Computed values

* Sr4SiI2Br2 in C2/m: r²SCAN+rVV10 mean atomic volume 38 Å³ per atom
* nickel iridium beryllium boride Ni2Ir2Be3B in Cmmm: PBE mean atomic volume 10 Å³ per atom
* titanium nickel germanide TiNi6Ge in P4/mmm: r²SCAN ρ 8.76 g/cm³, ΔE vs. competing phases 2 meV/atom, cohesive energy Ec 4.91 eV/atom, Fermi-level density of states 0.33 per eV per atom
* lithium terbium telluride LiTbTe2 in P3m1: PBE ρ 5.49 g/cm³, ΔE vs. competing phases 10 meV/atom
* potassium sodium sulfide K5NaS3 in I-4m2: HSEsol calculated smallest direct gap 3.28 eV, ρ 1.86 g/cm³, ΔE vs. competing phases 33 meV/atom
* Ti2B2N in R-3m: PBE ρ 4.86 g/cm³, ΔE vs. competing phases 22 meV/atom, cohesive energy Ec 6.97 eV/atom, Fermi-level density of states 0.21 per eV per atom
* potassium molybdenum fluoride KMoF6 in P4_2/mcm: r²SCAN+U ρ 3.14 g/cm³, ΔE vs. competing phases -32 meV/atom
* Cu2ZnSiS4 in Pmn2_1: DD-r²SCANH with spin-orbit coupling calculated bandgap energy 2.9 eV [lab value: band gap 3.04 eV (orthorhombic, wurtzite-derived)]
* cubic BaF2 in Fm-3m: r²SCAN ρ 4.90 g/cm³, ΔE vs. competing phases -848 meV/atom, cohesive energy Ec 5.45 eV/atom [lab value: density 4.89 g/cm³ (fluorite, single crystal), cohesive energy 5.297 eV per atom]
* Chevrel-phase Mo3S4: r²SCAN formation enthalpy -0.8 eV/atom
* Ag(IO3)2 in P2_1: r²SCAN+rVV10 net spin moment 0.0 μ_B/atom
* LiBO2 in Pc: r²SCANh formation enthalpy -2.5 eV/atom [lab value: LiBO2 (P21/c): formation enthalpy -1032.2 kJ/mol, or -2.6745 eV/atom (298.15 K)]